Calculated properties

At the ωB97M-V//r2SCAN+rVV10 level, the reaction Si3H8(g) + H* → SiH3* + Si2H6(g) (exchange with a surface group; the molecule's Si atom gives one of its own H atoms to the leaving group, and takes the surface's) at a surface Si atom that is rebonded to a step on H-terminated Si(001)-(2×1) with rebonded SB steps (4.73 nm² cell) (remark: not checked against measurements) shows an adsorption energy before reaction, E(adsorbed) − E(separated) of -0.62 eV, a ΔE_rxn from the separated reactants to the separated products of -0.26 eV, a reaction energy ΔE, separated reactants → adsorbed products (before desorption) of -0.68 eV and a product desorption energy of 0.42 eV.
According to HSE06-D3(BJ)//r2SCAN+rVV10, the etch step (*O)2SiF2 + HF(g) → (*O)SiF3 + *OH (HF breaking the Si-O back bond, with a neighbouring group of the surface as the proton's relay) on OH-terminated α-quartz SiO₂(0001) (9.7 geminal silanols/nm²) (1.44 nm² cell) (remark: not checked against measurements) has an E_ads of the reactant prior to reaction (more negative = stronger binding) of -0.51 eV, an energy change from the separated reactants to the product of 0.12 eV and an E_rxn at the lowest-energy site found, separated reactants → product of -0.27 eV.